Simulation summary

formula & space group & system & theory & remark & result \\
\hline
hexagonal La2O3 & - & Mn at the La position (Mn_La), net spin 3 μB at charge +1 and 4 μB at charge 0, in a metastable form at charge +1 & DFT-HSE06 & one charge is never the lowest (negative U); may be a broken-symmetry spin state; from an extrapolated curve; such values missed their lab check & relaxation energy in charge state +1, from the equilibrium geometry of charge state 0 0.94 eV; Huang–Rhys factor S for relaxation in charge state +1 from the geometry of charge state 0 35 \\
diamond cubic Si & Fd-3m & interstitial C next to interstitial O, net spin 1 μB at charge +1 and 0 μB at charge 0 & HISS & such values missed their lab check & relaxation energy in charge state +1, from the equilibrium geometry of charge state 0 0.13 eV; Huang–Rhys factor S for relaxation in charge state +1 from the geometry of charge state 0 3.2; ħΩ (charge +1, +1/0 configuration coordinate) 40 meV; relaxation energy in charge state 0, from the equilibrium geometry of charge state +1 0.14 eV; Huang–Rhys factor S for relaxation in charge state 0 from the geometry of charge state +1 3.2; ħΩ (charge 0, +1/0 configuration coordinate) 43 meV \\
monoclinic HfO2 & P21/c, monoclinic & Al at the Hf position (Al_Hf), net spin 1 μB at charge 0 and 0 μB at charge -1 & DD-r2SCAN & the same atoms are lower as another defect; from an extrapolated curve; such values missed their lab check & relaxation energy in charge state 0, from the equilibrium geometry of charge state -1 1.35 eV; Huang–Rhys factor S for relaxation in charge state 0 from the geometry of charge state -1 41 \\
α-quartz SiO2 & - & Be at the Si position (Be_Si), net spin 0 μB at charge 0 and 1 μB at charge -1 & HISS & the spin is unsure; a lower electronic state was found; such values missed their lab check & relaxation energy in charge state 0, from the equilibrium geometry of charge state -1 3.15 eV; relaxation energy in charge state -1, from the equilibrium geometry of charge state 0 5.29 eV \\
Ga1 In1 O4 Zn1 & P2/m, monoclinic & Zn–vacancy defect pair (Zn_Ga–Va_O), with its cations ordered, on the O site with 2 Ga + 2 Zn neighbours at a mean 1.99 Å, net spin 1 μB at charge 0 and 0 μB at charge -1 & DD-r2SCAN & one charge is never the lowest (negative U); such values missed their lab check & relaxation energy in charge state 0, from the equilibrium geometry of charge state -1 1.29 eV; Huang–Rhys factor S for relaxation in charge state 0 from the geometry of charge state -1 60; ħΩ (charge 0, 0/-1 configuration coordinate) 18 meV; relaxation energy in charge state -1, from the equilibrium geometry of charge state 0 0.97 eV; Huang–Rhys factor S for relaxation in charge state -1 from the geometry of charge state 0 38; ħΩ (charge -1, 0/-1 configuration coordinate) 21 meV \\
β-Si3N4 & P63/m, hexagonal & Rh in an interstitial position (Rh_i), net spin 0 μB at charge -1 and 1 μB at charge -2 & DFT-HSE06 & one charge is never the lowest (negative U); such values missed their lab check & relaxation energy in charge state -1, from the equilibrium geometry of charge state -2 1.00 eV; Huang–Rhys factor S for relaxation in charge state -1 from the geometry of charge state -2 24; ħΩ (charge -1, -1/-2 configuration coordinate) 36 meV; ħΩ (charge -2, -1/-2 configuration coordinate) 39 meV; 0 K emission peak width (FWHM) for capture of a VBM hole by the -2 charge state 0.54 eV \\
Ga1 N1 & - & F at the N position (F_N), net spin 1 μB at charge +1 and 0 μB at charge 0 & DD-r2SCAN & one charge is never the lowest (negative U); such values missed their lab check & relaxation energy in charge state +1, from the equilibrium geometry of charge state 0 1.30 eV; Huang–Rhys factor S for relaxation in charge state +1 from the geometry of charge state 0 64; ħΩ (charge +1, +1/0 configuration coordinate) 18 meV; relaxation energy in charge state 0, from the equilibrium geometry of charge state +1 0.98 eV; Huang–Rhys factor S for relaxation in charge state 0 from the geometry of charge state +1 37; ħΩ (charge 0, +1/0 configuration coordinate) 24 meV \\
monoclinic ZrO2 & P21/c & Co on Zr's site, net spin 5 μB at charge 0 and 4 μB at charge -1 & DD-r2SCAN & from an extrapolated curve; such values missed their lab check & relaxation energy in charge state 0, from the equilibrium geometry of charge state -1 1.23 eV; Huang–Rhys factor S for relaxation in charge state 0 from the geometry of charge state -1 33 \\
corundum (Al2O3) & - & Sb at the Al position (Sb_Al), net spin 1 μB at charge -3 and 0 μB at charge -4, in a metastable form at charge -4 & HISS & one charge is never the lowest (negative U); an unsure charge correction; such values missed their lab check & relaxation energy in charge state -3, from the equilibrium geometry of charge state -4 1.72 eV; Huang–Rhys factor S for relaxation in charge state -3 from the geometry of charge state -4 42; ħΩ (charge -3, -3/-4 configuration coordinate) 35 meV; relaxation energy in charge state -4, from the equilibrium geometry of charge state -3 1.78 eV; Huang–Rhys factor S for relaxation in charge state -4 from the geometry of charge state -3 40; ħΩ (charge -4, -3/-4 configuration coordinate) 38 meV \\